Simulation summary

We ran binary-encounter-Bethe (BEB) theory on Hartree-Fock orbitals with an ωB97M-V threshold on gaseous ScCl2(OMe) (name: dichloro(methoxo)scandium) (remark: not checked against measurements; Hartree-Fock's electronic state may differ from DFT's) and found that its peak electron-impact total ionization cross section (TICS) is 13.5 Å² and its electron impact energy at maximum σ_ion is 76 eV. When gaseous Si(SiH3)F2 (name: difluoro(silyl)silicon) is calculated with binary-encounter-Bethe (BEB) theory on Hartree-Fock orbitals with an ωB97M-V threshold (remark: not checked against measurements), the peak electron-impact total ionization cross section (TICS) is 8.47 Å² and the electron impact energy at maximum σ_ion is 78 eV. We ran binary-encounter-Bethe (BEB) theory on Hartree-Fock orbitals with an ωB97M-V threshold on gaseous GeMe3(Me-amd) (name: (N,N'-dimethylacetamidinato)trimethylgermane) (remark: not checked against measurements) and found that its peak electron-impact total ionization cross section (TICS) is 26.4 Å² and its electron impact energy at maximum σ_ion is 74 eV. When gaseous SiBrI2 (name: bromodiiodosilyl radical) is calculated with binary-encounter-Bethe (BEB) theory on Hartree-Fock orbitals with an ωB97M-V threshold (remark: not checked against measurements), the peak electron-impact total ionization cross section (TICS) is 17.1 Å² and the electron impact energy at maximum σ_ion is 56 eV. We ran binary-encounter-Bethe (BEB) theory on Hartree-Fock orbitals with an ωB97M-V threshold on gaseous InMe2(CF3) (name: dimethyl(trifluoromethyl)indium) (remark: not checked against measurements) and found that its peak electron-impact total ionization cross section (TICS) is 13.6 Å² and its electron impact energy at maximum σ_ion is 92 eV. When gaseous PtF3 (name: platinum trifluoride) is calculated with binary-encounter-Bethe (BEB) theory on Hartree-Fock orbitals with an ωB97M-V threshold (remark: not checked against measurements; Hartree-Fock's electronic state may differ from DFT's), the peak electron-impact total ionization cross section (TICS) is 7.26 Å² and the electron impact energy at maximum σ_ion is 114 eV. When gaseous InMe(O2CH) (name: (formato)(methyl)indium) is calculated with binary-encounter-Bethe (BEB) theory on Hartree-Fock orbitals with an ωB97M-V threshold (remark: not checked against measurements), the peak electron-impact total ionization cross section (TICS) is 11.2 Å² and the electron impact energy at maximum σ_ion is 86 eV. When gaseous LuCl2 (name: lutetium dichloride) is calculated with binary-encounter-Bethe (BEB) theory on Hartree-Fock orbitals with an ωB97M-V threshold (remark: not checked against measurements; Hartree-Fock's electronic state may differ from DFT's), the peak electron-impact total ionization cross section (TICS) is 10.5 Å² and the electron impact energy at maximum σ_ion is 69 eV. We ran binary-encounter-Bethe (BEB) theory on Hartree-Fock orbitals with an ωB97M-V threshold on gaseous La(OH)2 (name: dihydroxolanthanum) (remark: not checked against measurements; Hartree-Fock's electronic state may differ from DFT's) and found that its peak electron-impact total ionization cross section (TICS) is 9.82 Å² and its electron impact energy at maximum σ_ion is 66 eV. We ran binary-encounter-Bethe (BEB) theory on Hartree-Fock orbitals with an ωB97M-V threshold on gaseous SiF(NH2)3 (name: triaminofluorosilane) (remark: not checked against measurements) and found that its peak electron-impact total ionization cross section (TICS) is 10.8 Å² and its electron impact energy at maximum σ_ion is 86 eV. We ran binary-encounter-Bethe (BEB) theory on Hartree-Fock orbitals with an ωB97M-V threshold on gaseous c-C4F8O (name: octafluorotetrahydrofuran) (remark: its ionization threshold is unsure) and found that its peak electron-impact total ionization cross section (TICS) is 13.1 Å². When gaseous InMe(OtBu) (name: (tert-butoxo)(methyl)indium) is calculated with binary-encounter-Bethe (BEB) theory on Hartree-Fock orbitals with an ωB97M-V threshold (remark: not checked against measurements), the peak electron-impact total ionization cross section (TICS) is 19.2 Å² and the electron impact energy at maximum σ_ion is 78 eV. When gaseous B(CH2tBu)Cl2 (name: dichloro(neopentyl)borane) is calculated with binary-encounter-Bethe (BEB) theory on Hartree-Fock orbitals with an ωB97M-V threshold (remark: not checked against measurements), the peak electron-impact total ionization cross section (TICS) is 20.4 Å² and the electron impact energy at maximum σ_ion is 74 eV. When gaseous Si(OMe)3(OPh) (name: trimethoxy(phenoxy)silane) is calculated with binary-encounter-Bethe (BEB) theory on Hartree-Fock orbitals with an ωB97M-V threshold (remark: not checked against measurements), the peak electron-impact total ionization cross section (TICS) is 27.9 Å² and the electron impact energy at maximum σ_ion is 82 eV. We ran binary-encounter-Bethe (BEB) theory on Hartree-Fock orbitals with an ωB97M-V threshold on gaseous Hf(SiCl3)Cl3 (name: trichloro(trichlorosilyl)hafnium) (remark: not checked against measurements; Hartree-Fock's electronic state may differ from DFT's) and found that its peak electron-impact total ionization cross section (TICS) is 23.5 Å² and its electron impact energy at maximum σ_ion is 72 eV. We ran binary-encounter-Bethe (BEB) theory on Hartree-Fock orbitals with an ωB97M-V threshold on gaseous Zn(O2CH) (name: (formato)zinc) (remark: not checked against measurements) and found that its peak electron-impact total ionization cross section (TICS) is 7.12 Å² and its electron impact energy at maximum σ_ion is 95 eV. When gaseous Mo(CO)3(CNMe) (name: tricarbonyl(methyl isocyanide)molybdenum) is calculated with binary-encounter-Bethe (BEB) theory on Hartree-Fock orbitals with an ωB97M-V threshold (remark: not checked against measurements; Hartree-Fock's electronic state may differ from DFT's), the peak electron-impact total ionization cross section (TICS) is 20.1 Å² and the electron impact energy at maximum σ_ion is 82 eV. We ran binary-encounter-Bethe (BEB) theory on Hartree-Fock orbitals with an ωB97M-V threshold on gaseous RuI2(CO)4 (name: tetracarbonyldiiodoruthenium) (remark: not checked against measurements; Hartree-Fock's electronic state may differ from DFT's) and found that its peak electron-impact total ionization cross section (TICS) is 24.0 Å² and its electron impact energy at maximum σ_ion is 73 eV. We ran binary-encounter-Bethe (BEB) theory on Hartree-Fock orbitals with an ωB97M-V threshold on gaseous Al(NH2)2 (name: diamidoaluminium) (remark: not checked against measurements) and found that its peak electron-impact total ionization cross section (TICS) is 8.40 Å² and its electron impact energy at maximum σ_ion is 68 eV. When gaseous FeH2(CO)4 (name: tetracarbonyldihydridoiron) is calculated with binary-encounter-Bethe (BEB) theory on Hartree-Fock orbitals with an ωB97M-V threshold (remark: not checked against measurements; Hartree-Fock's electronic state may differ from DFT's), the peak electron-impact total ionization cross section (TICS) is 13.6 Å² and the electron impact energy at maximum σ_ion is 100 eV. When gaseous Sc(NH2)2 (name: diamidoscandium) is calculated with binary-encounter-Bethe (BEB) theory on Hartree-Fock orbitals with an ωB97M-V threshold (remark: not checked against measurements; Hartree-Fock's electronic state may differ from DFT's), the peak electron-impact total ionization cross section (TICS) is 9.69 Å² and the electron impact energy at maximum σ_ion is 67 eV. We ran binary-encounter-Bethe (BEB) theory on Hartree-Fock orbitals with an ωB97M-V threshold on gaseous BOF2 (name: difluorooxoboron) (remark: not checked against measurements) and found that its peak electron-impact total ionization cross section (TICS) is 4.31 Å² and its electron impact energy at maximum σ_ion is 120 eV. We ran binary-encounter-Bethe (BEB) theory on Hartree-Fock orbitals with an ωB97M-V threshold on gaseous SnH2(vinyl) (name: dihydrido(vinyl)tin) (remark: not checked against measurements) and found that its peak electron-impact total ionization cross section (TICS) is 9.90 Å² and its electron impact energy at maximum σ_ion is 61 eV. When gaseous PtO2 (name: platinum dioxide) is calculated with binary-encounter-Bethe (BEB) theory on Hartree-Fock orbitals with an ωB97M-V threshold (remark: not checked against measurements; its ionization threshold is unsure; Hartree-Fock's electronic state may differ from DFT's), the peak electron-impact total ionization cross section (TICS) is 6.86 Å² and the electron impact energy at maximum σ_ion is 96 eV. We ran binary-encounter-Bethe (BEB) theory on Hartree-Fock orbitals with an ωB97M-V threshold on gaseous InH3(OMe2) (name: (dimethyl ether)trihydridoindium) (remark: not checked against measurements) and found that its peak electron-impact total ionization cross section (TICS) is 12.4 Å² and its electron impact energy at maximum σ_ion is 77 eV. We ran binary-encounter-Bethe (BEB) theory on Hartree-Fock orbitals with an ωB97M-V threshold on gaseous Pd(allyl)2 (name: bis(allyl)palladium) (remark: not checked against measurements; Hartree-Fock's electronic state may differ from DFT's) and found that its peak electron-impact total ionization cross section (TICS) is 20.0 Å² and its electron impact energy at maximum σ_ion is 76 eV. We ran binary-encounter-Bethe (BEB) theory on Hartree-Fock orbitals with an ωB97M-V threshold on gaseous Si(SiH3) (name: (silyl)silicon) (remark: not checked against measurements) and found that its peak electron-impact total ionization cross section (TICS) is 8.96 Å² and its electron impact energy at maximum σ_ion is 52 eV. When gaseous IF2 (name: iodine difluoride) is calculated with binary-encounter-Bethe (BEB) theory on Hartree-Fock orbitals with an ωB97M-V threshold (remark: not checked against measurements), the peak electron-impact total ionization cross section (TICS) is 5.85 Å² and the electron impact energy at maximum σ_ion is 94 eV. When gaseous ZrF (name: zirconium monofluoride) is calculated with binary-encounter-Bethe (BEB) theory on Hartree-Fock orbitals with an ωB97M-V threshold (remark: not checked against measurements; Hartree-Fock's electronic state may differ from DFT's; a ground state's spin is unsure), the peak electron-impact total ionization cross section (TICS) is 6.51 Å² and the electron impact energy at maximum σ_ion is 57 eV. When gaseous ZrF(OH)2 (name: fluorodihydroxozirconium) is calculated with binary-encounter-Bethe (BEB) theory on Hartree-Fock orbitals with an ωB97M-V threshold (remark: not checked against measurements; Hartree-Fock's electronic state may differ from DFT's), the peak electron-impact total ionization cross section (TICS) is 8.64 Å² and the electron impact energy at maximum σ_ion is 92 eV. We ran binary-encounter-Bethe (BEB) theory on Hartree-Fock orbitals with an ωB97M-V threshold on gaseous pyrimidine and found that its peak electron-impact total ionization cross section (TICS) is 10.9 Å². We ran binary-encounter-Bethe (BEB) theory on Hartree-Fock orbitals with an ωB97M-V threshold on gaseous Zn(SiH3)2 (name: bis(silyl)zinc) (remark: not checked against measurements) and found that its peak electron-impact total ionization cross section (TICS) is 12.1 Å² and its electron impact energy at maximum σ_ion is 60 eV.